1. Cs₂H₂SeS (Pm): r2SCAN density 3.199 g/cm³, mean distance to the nearest neighbour 2.032 Å, mean distance from S to its nearest neighbour 1.345 Å, mean distance from Se to its nearest neighbour 1.468 Å
2. Li₂SrSnTe₃Se (Cm): r2SCAN density 4.590 g/cm³, mean distance to the nearest neighbour 2.721 Å, lattice constant a 8.864 Å, lattice constant b 10.65 Å, lattice constant c 6.771 Å, β of the conventional cell 129.5 °
3. TlGaSSe (R3m): r2SCAN+D3(BJ) density 6.240 g/cm³, mean distance to the nearest neighbour 2.522 Å, lattice constant a 3.832 Å, lattice constant c 48.36 Å, mean distance from the Tl site to its 4 nearest neighbours 2.621 Å
4. LaYMo2N6 (Amm2): r2SCAN density 5.814 g/cm³, mean distance to the nearest neighbour 1.962 Å, lattice constant a 6.161 Å, lattice constant b 3.485 Å, lattice constant c 13.40 Å, mean distance from the Mo site to its 4 nearest neighbours 1.877 Å
5. ScNaTe2 (R3m): HSE06 density 4.182 g/cm³, mean distance to the nearest neighbour 2.953 Å, lattice constant a 4.243 Å, lattice constant c 24.68 Å, mean distance from the Na site to its 5 nearest neighbours 3.209 Å
6. ScRhCu₂ (P4/mmm): r2SCAN density 8.184 g/cm³, mean distance to the nearest neighbour 2.625 Å, lattice constant a 3.712 Å, lattice constant c 4.049 Å, mean distance from the Cu site to its 12 nearest neighbours 2.706 Å
7. NaFeO₃ (R3̄): HSE06 density 3.831 g/cm³, mean distance to the nearest neighbour 1.913 Å, lattice constant a 4.931 Å, lattice constant c 15.66 Å, mean distance from the Na site to its 6 nearest neighbours 2.380 Å
8. Zn5S4Se (R3m): r2SCAN density 4.396 g/cm³, mean distance to the nearest neighbour 2.342 Å, lattice constant a 3.849 Å, lattice constant c 47.17 Å, mean distance from the Zn site to its 4 nearest neighbours 2.358 Å
9. CdCuOS (P4/nmm): PBEsol density 5.892 g/cm³, mean distance to the nearest neighbour 2.277 Å, lattice constant a 3.769 Å, lattice constant c 8.888 Å, mean distance from the Cu site to its 4 nearest neighbours 1.935 Å
10. Ni2CuSn (I-4m2): r2SCAN density 9.593 g/cm³, mean distance to the nearest neighbour 2.633 Å, lattice constant a 3.723 Å, lattice constant c 7.482 Å, mean distance from the Sn site to its 12 nearest neighbours 2.637 Å
11. In₆AlN₇ (I4̄m2): r2SCAN density 6.544 g/cm³, mean distance to the nearest neighbour 2.111 Å, lattice constant a 3.463 Å, lattice constant c 34.44 Å, mean distance from the N site to its 4 nearest neighbours 2.127 Å
12. W₃Rh₅ (Amm2): r2SCAN density 15.42 g/cm³, mean distance to the nearest neighbour 2.695 Å, lattice constant a 4.388 Å, lattice constant b 5.467 Å, lattice constant c 9.569 Å, mean distance from W to its 12 nearest neighbours 2.730 Å